[HISS] vacant O site near the interface of orthorhombic-phase HfO2(100) on amorphous SiO2, 5.0 Å into the amorphous SiO2 from interface 1, total charge 0, reaction: Si-Si + a free H atom → Si• + H-Si, or a bridge of H (remark: one path at one site in one model; an end point may not be fully relaxed; may include a change elsewhere in the stack; the path dips below its end; not checked against measurements): ΔE_rxn = -1.27 eV
[r2SCAN] a regular Al-O bond near the interface of Al2O3 on 4H-SiC(0001), 1.3 Å into the amorphous Al2O3 from interface 1, the Si face, (0001), of 4H-SiC against Al2O3, total charge 0, reaction: among the atoms of Al-O + HF, a step that breaks O-H and forms O-H (remark: one path at one site in one model; not checked against measurements): ΔE_rxn = 0.39 eV
[HISS] Ga DB (As_2O back-bonded) near Al2O3/GaAs(001) with Ga termination, 0.8 Å into the GaAs from interface 1, the upper cation-terminated (001) face of GaAs against Al2O3, total charge 0, reaction: among the atoms of Ga• + HF, a step that breaks As-Ga, Al-O and F-H and forms Al-F (remark: one path at one site in one model; an end point may not be fully relaxed; not checked against measurements): ΔE_rxn = -1.10 eV
[r2SCAN] O vacancy near the interface of SiO2 on the polar faces of 4H-SiC, 2.6 Å into the amorphous SiO2 from interface 2, the C face, (000-1), of 4H-SiC against SiO2, total charge 0, reaction: Si-Si + H2O → Si-OH + H-Si (remark: one path at one site in one model; the reactants have a lower arrangement; not checked against measurements): ΔE_rxn = -2.03 eV
[RPBE] near-interface Ge dangling bond backed by three Ge, GeO2 on Ge(001), 0.9 Å into the Ge from interface 1, total charge 0, reaction: Ge-F + H2O → Ge-OH + HF (remark: one path at one site in one model; not checked against measurements): ΔE_rxn = 0.12 eV
[HISS] a Si dangling bond (backed by two Si and one Ge) near the interface of SiO2 on Si0.75Ge0.25(110) strained to Si, 0.8 Å into the Si0.75Ge0.25 from interface 2, total charge +1, reaction: Si-H + H in a bond of the channel → bare Si + H2 (remark: one path at one site in one model; an end point may not be fully relaxed; the path dips below its end; the reactants have a lower arrangement; the same calculation in HSE06 missed its lab check): ΔE_rxn = 0.26 eV
[HISS] near-interface Si dangling bond backed by three Si, HfO2 on Si(001), 0.7 Å into the Si from interface 2, the lower (001) face of Si against HfO2, total charge 0, reaction: Si• + H2S → Si-SH + H (remark: one path at one site in one model; the released atom ends up bonded, not free; the reactants have a lower arrangement; not checked against measurements): ΔE_rxn = -0.67 eV
[r2SCAN] a regular Ga-O bond near the interface of SiO2 on the polar faces of GaN, 0.0 Å into the GaN from interface 1, the Ga face, (0001), of GaN against SiO2, total charge 0, reaction: among the atoms of Ga-O + HF, a step that breaks Ga-O, Ga-F and O-H and forms Ga-F, Ga-O and O-H (remark: one path at one site in one model; may include a change elsewhere in the stack; not checked against measurements): ΔE_rxn = -0.66 eV
[HISS] regular Si-O bond near the SiO2/Si(001) interface, 0.7 Å into the amorphous SiO2 from interface 1, total charge 0, reaction: among the atoms of Si-O + HF, a step that breaks F-H and forms Si-F and O-H (remark: one path at one site in one model; the reactants have a lower arrangement; not checked against measurements): ΔE_rxn = 0.59 eV
[HISS] V_N defect in the interface region of HfO2 on GaN(0001), 1.5 Å into the GaN from interface 1, the Ga face, (0001), of GaN against HfO2, total charge +2, reaction: H in the N vacancy → the vacancy + H on a nearby anion (remark: one path at one site in one model; an end point may not be fully relaxed; the path dips below its start; the reactants have a lower arrangement; the products have a lower arrangement; not checked against measurements): ΔE_rxn = 1.24 eV